Computed values

- the aqueous cleavage of the Si-O bond of Si(OH)3-OSiH3 (a cluster model of SiO2) by acid hydrolysis with H3O⁺, 4 further explicit waters, etchant at 1 mol/L, associative path: r²SCAN-D4/SMD//B3LYP-D4 (remark: this method missed its lab check; in ωB97M-V/SMD it lies below a neighboring minimum, so is no barrier from that side; probably too high, as the hydronium must stay beside the bond) ΔG_TS1 relative to the sum of the isolated reactants (Si–O bond making, T = 25 °C) 61.0 kJ mol⁻¹, ΔG(separated reactants → TS2) at 25 °C (H transfer) 73.8 kJ mol⁻¹
- aqueous oxidation of the Si-Si bond of SiH3-SiH3 (a cluster model of silicon) by H2O2 with HCl, stepwise oxidation mechanism, with 3 additional explicit waters, etchant as a preformed complex at 1 M: LC-ωPBE-D3(BJ)/SMD//B3LYP-D4 (remark: this method missed its lab check; the vibrations don't confirm a saddle) ΔG_TS1 relative to the sum of the isolated reactants (Si–O bond making, T = 25 °C) 139.9 kJ mol⁻¹
- the aqueous cleavage of the Ge-Ge bond of GeH2(OH)-GeH3 (a cluster model of germanium) by F⁻ with NH4⁺, 3 further explicit waters, etchant at 1 mol/L, its parts already together, associative path: ωB97M-V/SMD//B3LYP-D4 (remark: this method missed its lab check; no saddle was found, so a constrained structure stands in for it) ΔG_TS1 relative to the sum of the isolated reactants (Ge–F bond making, T = 25 °C) 46.8 kJ mol⁻¹
- HO2⁻-driven aqueous oxidation of Si-H in the SiH2(NH2)-H model cluster of hydrogen-rich nitride or polysilazane, extra explicit H2O: 3, etchant: 1 mol/L, reaction type: multistep oxidation: ωB97M-V/C-PCM//B3LYP-D4 (remark: this method missed its lab check; no saddle was found, so a constrained structure stands in for it) ΔG_TS1 relative to the sum of the isolated reactants (Si–O bond making, T = 25 °C) 32.4 kJ mol⁻¹
- aqueous oxidation of the Si-Si bond of SiH2-SiH2 in the ring SiH2(SiH2)4 (a cluster model of amorphous silicon) by H2O2, extra explicit H2O: 3, etchant: 1 mol/L, reaction type: multistep oxidation: r²SCAN-D4/SMD//B3LYP-D4 (remark: this method missed its lab check; in ωB97M-V/SMD it lies below a neighboring minimum, so is no barrier from that side) ΔG_TS1 vs. isolated reactants (Si–O bond making plus 2 H transfers, T = 25 °C) 79.8 kJ mol⁻¹
- Si-Ge bond breaking by HF2⁻(aq) in SiGe modeled as a SiH2(OH)-Ge(SiH3)3 cluster, 1 M etchant, 3 more waters treated explicitly, associative channel: ωB97M-V/C-PCM//B3LYP-D4 (remark: this method missed its lab check; no saddle was found, so a constrained structure stands in for it) ΔG_TS1 relative to the sum of the isolated reactants (Si–F bond making, T = 25 °C) 40.1 kJ mol⁻¹
- aqueous-phase Si-O bond scission by H3PO4 in the SiGe oxide model cluster SiF3-OGe(OH)3, 1 M etchant, 3 more waters treated explicitly, associative channel: ωB97M-V/C-PCM//B3LYP-D4 (remark: this method missed its lab check) ΔG_TS1 relative to the sum of the isolated reactants (Si–O bond making, T = 25 °C) 9.9 kJ mol⁻¹, ΔG for forming the first intermediate, an adduct, from the separate reactants at 25 °C -0.8 kJ mol⁻¹
- cleavage of the Si-N bond in Si(NH2)2(OH)-N(SiH3)2 (Si3N4 cluster model) by aqueous HF in the presence of H3PO4, reactants plus 3 explicit H2O, preformed etchant complex conc. 1 M, associative mechanism: r²SCAN-D4/SMD//B3LYP-D4 (remark: this method missed its lab check; in ωB97M-V/SMD it lies below a neighboring minimum, so is no barrier from that side) ΔG_TS1 relative to the sum of the isolated reactants (Si–O bond making, T = 25 °C) -6.7 kJ mol⁻¹
- aqueous cleavage of the Si-Br bond of Si(SiH3)3-Br (a cluster model of silicon after a halogen's etch) by HO2⁻ (keeping its O-O bond), 1 M etchant, 3 more waters treated explicitly, associative channel: ωB97M-V/C-PCM//B3LYP-D4 (remark: this method missed its lab check; no saddle was found, so a constrained structure stands in for it) ΔG_TS1 relative to the sum of the isolated reactants (Si–O bond making, T = 25 °C) 23.8 kJ mol⁻¹, ΔG of TS2 vs. separated reactants (Si–Br cleavage, 25 °C) -80.7 kJ mol⁻¹
- aqueous cleavage of the Si-O bond of SiF-O at a corner of the cube Si8O12, whose other corners bear H (a cluster model of SiO2) by water, 3 additional explicit water molecules, pure water, associative mechanism: LC-ωPBE-D3(BJ)/SMD//B3LYP-D4 (remark: this method missed its lab check; in ωB97M-V/SMD it lies below a neighboring minimum, so is no barrier from that side) ΔG_TS1 relative to the sum of the isolated reactants (Si–O bond making, T = 25 °C) 51.7 kJ mol⁻¹
- HCl-mediated Sc–N bond scission in the ScN model cluster Sc(OH)2(H2O)-NHSc(OH)2(H2O) in water, 1 M pre-complexed etchant, +3 explicit H2O, new metal-ligand bond forms first: ωB97M-V/C-PCM//B3LYP-D4 (remark: this method missed its lab check; includes the metal's uptake of water; the metal may hold too few waters; forms with a further bridge, which can be much lower, were left out) ΔG_TS1 relative to the sum of the isolated reactants (Sc–Cl bond making, T = 25 °C) -117.3 kJ mol⁻¹, Gibbs free energy of the product complex relative to the separated reactants at 25 °C -221.3 kJ mol⁻¹
- Si-Si bond oxidation by peracetic acid in water (Si cluster model Si(OH)3-SiH2F), extra explicit H2O: 3, etchant: 1 mol/L, reaction type: multistep oxidation: ωB97M-V/C-PCM//B3LYP-D4 (remark: this method missed its lab check; in ωB97M-V/SMD it lies below a neighboring minimum, so is no barrier from that side) G_rel of the Si–O bond-forming, H-transfer transition state TS1 (25 °C, zero at separated reactants) 33.0 kJ mol⁻¹
- Si-Si bond oxidation by H2O2 in water (silicon cluster model Si(SiH3)F2-SiH3), extra explicit H2O: 2, etchant: 1 mol/L, reaction type: multistep oxidation: DLPNO-CCSD(T)/CBS//B3LYP-D4 plus ωB97M-V/SMD solvation (remark: this method missed its lab check; in ωB97M-V/SMD it lies below a neighboring minimum, so is no barrier from that side) G_rel of the Si–O bond-forming, H-transfer transition state TS1 (25 °C, zero at separated reactants) 50.6 kJ mol⁻¹
- splitting of Ge(OH)F2-OSiH3 (model cluster for the oxide of SiGe) at its Ge–O bond with HF2⁻ as the etchant in aqueous medium, 1 M etchant, 3 more waters treated explicitly, associative channel: ωB97M-V/SMD//B3LYP-D4 (remark: this method missed its lab check; in ωB97M-V/SMD it lies below a neighboring minimum, so is no barrier from that side) G_rel of the Ge–F bond-forming, H-transfer transition state TS1 (25 °C, zero at separated reactants) 18.8 kJ mol⁻¹, ΔG‡ for H transfer via TS3 measured from the separated reactants at 25 °C -46.6 kJ mol⁻¹
- Ge cluster model Ge(GeH3)(OH)2-GeH3 undergoing Ge-Ge oxidation by peroxyacetic acid in water, extra explicit H2O: 3, etchant: 1 mol/L, reaction type: multistep oxidation: ωB97M-V/C-PCM//B3LYP-D4 (remark: this method missed its lab check) G_rel of the Ge–O bond-forming, H-transfer transition state TS1 (25 °C, zero at separated reactants) 78.7 kJ mol⁻¹, ΔG of the adduct intermediate with respect to the separate reactants at 25 °C 27.6 kJ mol⁻¹
- aqueous oxidation of the Si-Sb bond of SiF3-SbH2 (a cluster model of antimony-doped silicon) by HO2⁻, extra explicit H2O: 3, etchant: 1 mol/L, reaction type: multistep oxidation: r²SCAN-D4/SMD//B3LYP-D4 (remark: this method missed its lab check; no saddle was found, so a constrained structure stands in for it) ΔG_TS1 relative to the sum of the isolated reactants (Si–O bond making, T = 25 °C) 18.9 kJ mol⁻¹